We ran DFT (r2SCAN) on a Ga_Hg center in cubic Ag3Hg in Pm-3m, no. 221 (1 in 8) and found that its lattice constant a is 4.174 Å, its mean distance from the doped site to its 12 nearest neighbours is 2.902 Å and its change in volume per atom is -0.767 %.
When the (010) surface plane of monoclinic barium metatantalate in C2/m, no. 12 (7.8 Å film) is calculated with DFT (r2SCAN), the electron affinity is 2.2 eV.
When a V_Mg^{0} center (site 1 of 3) in rhombohedral Mg3Ga2O6 in R3m, no. 160 (33-atom cell, from the pure elements) is calculated with DFT (r2SCAN), the formation energy is 9.5 eV.
We ran hybrid DFT (HSE06) on the (010) surface plane of monoclinic Sr2Au3Ag in Cm, no. 8 (4.7 Å film) and found that its work function is 3.8 eV.
We ran r2SCAN+rVV10 on hexagonal RuRh3 in P6_3/mmc, no. 194 (remark: doubtful: it includes the strain energy of another functional's geometry) and found that its formation energy is 0.0 eV/atom.
When the (110) surface plane of orthorhombic MgLa2O4 in Cmce, no. 64 (5.0 Å film) is calculated with LAK, the ionization potential is 4.6 eV.
When cubic La6In2N in Fm-3m, no. 225 is calculated with DFT (r2SCAN), the theoretical band gap is 0.0 eV.
We ran SevenNet-0 (machine-learned potential) on Lu substituting for Ti in Sn2TiO4 in P42/mbc (1 in 4) and found that its substitution energy is -0.7 eV.
We ran mBEEF on an Ar_i^{0} center in orthorhombic Cu2ZnGeS2Se2 in Fmm2, no. 42 (40-atom cell, from the pure elements) (remark: doubtful: it includes the strain energy of another functional's geometry) and found that its formation energy is 4.1 eV.
When the (001) surface plane of orthorhombic VNiGe in Pnma, no. 62 (10.5 Å film) is calculated with hybrid DFT (HSE06) (remark: doubtful: it includes the strain energy of another functional's geometry), the surface energy is 2.2 J/m2.
We ran r2SCAN-L on rhombohedral CsClF6 in R-3, no. 148 (remark: doubtful: it includes the strain energy of another functional's geometry) and found that its formation energy is -1.2 eV/atom.
We ran hybrid DFT (HSE06) on rhombohedral Co4ZnGa3 in R-3m, no. 166 (remark: doubtful: it includes the strain energy of another functional's geometry) and found that its formation energy is 0.0 eV/atom.
When the (110) surface of TiNbSi4 in F222 (6.2 Å film) is calculated with DFT (PBEsol), the work function is 4.2 eV.
We ran DFT-LDA on a Re_Mo center (next to 2 Mo and 6 V) in rhombohedral V3Mo4 in R-3, no. 148 (1 in 16) and found that its density of states within about 0.4 eV of the Fermi level is 0.698 states/eV per atom.
We ran hybrid DFT (HSE06) on a V_Ge^{0} center (site 3 of 3) in tetragonal Ba2InGa3Ge4 in P-4m2, no. 115 (30-atom cell, from the pure elements) (remark: doubtful: it includes the strain energy of another functional's geometry) and found that its formation energy is 1.0 eV.
We ran hybrid DFT (HSE06) on hexagonal Ba2Al in P-62m, no. 189 and found that its density of states within about 0.2 eV of the Fermi level is 0.986 states/eV per atom.
We ran DFT (PBEsol) on orthorhombic Sc3Hf4Zr4 in Immm, no. 71 and found that its volume is 22 Å³/atom.
We ran hybrid DFT (HSE06) on the (010) surface of Fr2Na3I5 in C2/m (9.9 Å film) and found that its electron affinity is 1.9 eV.
When tetragonal Ga2GeS in I-42d, no. 122 is calculated with hybrid DFT (HSE06), the formation energy is -0.4 eV/atom.
When triclinic Cd3Hg2STe4 in P1, no. 1 is calculated with DFT (r2SCAN), the electron effective mass is 0.04 m_e.
When the (100) surface plane of orthorhombic WTi2VO8 in Cmmm, no. 65 (9.8 Å film) is calculated with DFT (r2SCAN) (remark: not the ground state), the electron affinity is 5.0 eV.
When BaCa2RuFe2O9 in P3m1 is calculated with PBEsol+U, the magnetic moment is 0.6 μB/atom.
We ran PET-OMAD-S (machine-learned potential) on the (110) surface plane of tetragonal CaZr4Zn5 in P4/mmm, no. 123 (7.1 Å film) and found that its surface energy is 1.4 J/m2.
When the (100) surface of LaHfNbN3 in P21/m (16.7 Å film) is calculated with vdW-DF-cx, the work function is 3.4 eV.